Computed values

When CuCa<sub>2</sub>Sr (space group No. 99) (using the SrCa<sub>2</sub>Au cell parameters) is calculated with DFT (PBEsol), the resistivity times mean free path, ρλ (in the basal plane) is 19.72 10⁻¹⁶ Ω m² and the resistivity times mean free path, ρλ (along c) is 18.92 10⁻¹⁶ Ω m².
When LaAgCdSb2 (space group P3m1) (+4.5% shear strain between [11-20] and [1-100]) is calculated with SevenNet-0 (machine-learned potential) (remark: without LO-TO splitting), the highest zone-center phonon frequency is 136 cm-1.
We ran r2SCAN+rVV10 on Cd2YBiO6 (space group R3) and found that its mean electron effective mass is 0.29 m_e.
When HgAgCuGeS<sub>3</sub>Te (space group No. 1) is calculated with r2SCAN-L, the volume is 24 Å³/atom.
When SnAgZr<sub>4</sub>C<sub>2</sub> (space group No. 187) is calculated with MACE-MPA-0 (machine-learned potential), the formation energy is -0.7 eV/atom.
We ran vdW-DF3-opt1 on AlCaF<sub>6</sub> (space group No. 225) (+1.5% strain along the [111] axis, no transverse cell relaxation) and found that its density of states within about 0.2 eV of the Fermi level is 1.382 states/eV per atom, its energy relative to the unstrained cell is 0.860 meV/atom and its uniaxial stress, positive in tension is 1.041 GPa.
We ran r2SCAN meta-GGA on BeCd3S2Se2 (space group R3m) (on the lattice of BeZn3S2Se2) and found that its mean distance to the nearest neighbour is 2.268 Å and its mean distance from the Cd site to its 4 nearest neighbours is 2.405 Å.
We ran HSE06 hybrid DFT on Ga<sub>2</sub>Cu<sub>2</sub>SeTe<sub>3</sub> (space group No. 5) ((001)-plane biaxial strain: -3.6%, cell clamped out of plane) and found that its calculated smallest direct gap is 1.546 eV, its energy relative to the unstrained cell is 29.30 meV/atom and its mean in-plane stress, positive in tension is -5.403 GPa.
When Al<sub>2</sub>CuAgS<sub>2</sub>Te<sub>2</sub> (space group No. 5) is calculated with HSE06 hybrid DFT, the volume is 24 Å³/atom.
When AlNaAsH (space group No. 186) (+2% strain applied along the [11-20] axis) is calculated with DFT (PBEsol) (remark: without LO-TO splitting), the highest zone-center phonon frequency is 1605 cm-1.
We ran vdW-DF2 on V<sub>2</sub>SrBaO<sub>7</sub> (space group No. 5) (remark: doubtful) and found that its mean electron effective mass is 3.32 m_e.
We ran r2SCAN meta-GGA on hafnon (hafnium silicate) (+1.5% strain applied along the [001] axis) and found that its lowest optical phonon at the zone centre (negative if imaginary) is 145.4 cm⁻¹.
When HfTi2Fe6Sn3 (space group Immm) is calculated with DFT-LDA (remark: doubtful: it includes the strain energy of another functional's geometry), the energy of mixing from TiFe2Sn and HfFe2Sn in the Fm-3m structure is 7.565 meV/atom.
We ran r2SCAN meta-GGA on beta-molybdenum monoboride (ε<sub>biax</sub> = +3.6% in the (100) plane) and found that its lowest optical phonon at the zone centre (negative if imaginary) is 180.5 cm⁻¹.
When Al<sub>2</sub>PdIr<sub>2</sub>FeTi<sub>2</sub> (space group No. 115) ((001)-plane biaxial strain: +2%, cell clamped out of plane) is calculated with MN15-L (remark: doubtful), the calculated band gap is 0.0 eV.
We ran DFT-LDA on ordered TiS<sub>1.25</sub>Te<sub>0.75</sub> (space group No. 156) and found that its density of states within about 0.4 eV of the Fermi level is 0.564 states/eV per atom.